r2SCAN+rVV10 gives triclinic Ge$_2$TeS$_6$ (space group P1, triclinic) a calculated density of 3.04 g/cm^3, an energy relative to competing phases of 73 meV atom⁻¹ and a cohesive energy of the solid of 3.42 eV atom⁻¹. DFT-r2SCAN gives TiMnSi (space group P-62m) a calculated density of 5.08 g/cm^3, an energy relative to competing phases of -92 meV atom⁻¹, a cohesive energy of the solid of 4.86 eV atom⁻¹ and a total density of states (TDOS) at E$_F$ of 0.44 per eV per atom. r2SCAN+rVV10 gives Rb12GaGe4TaS18 (space group Cm) a calculated density of 3.26 g/cm^3, an energy relative to competing phases of 43 meV atom⁻¹ and a cohesive energy of the solid of 3.76 eV atom⁻¹. r2SCAN+rVV10 gives monoclinic Co$_2$Te$_3$ (space group C2/m, monoclinic) a calculated density of 7.56 g/cm^3, an energy relative to competing phases of 136 meV atom⁻¹, a cohesive energy of the solid of 3.54 eV atom⁻¹ and a total density of states (TDOS) at E$_F$ of 0.43 per eV per atom.